Calculated properties

* B2 AuMg [Pm-3m], +2.25% biaxial strain in the (001) plane: MACE-MPA-0 (machine-learned potential) energy relative to the unstrained cell 3.543 meV/atom, mean in-plane stress, positive in tension 1.402 GPa
* rhombohedral Cd3ZnSTe3 [R3m], (11-20) biaxial strain, ε = -1.5%: GGA-PBEsol energy relative to the unstrained cell 3.305 meV/atom, mean in-plane stress, positive in tension -1.172 GPa
* alpha-arsenic tritelluride [C2/m], (001) plane strained biaxially by +2%, remaining dimensions unchanged: r2SCAN+D4+SOC energy relative to the unstrained cell 4.794 meV/atom, mean in-plane stress, positive in tension 1.228 GPa
* spinel silicon nitride, +1.5% [111] uniaxial strain: GGA-PBEsol energy relative to the unstrained cell 4.099 meV/atom, uniaxial stress, positive in tension 10.72 GPa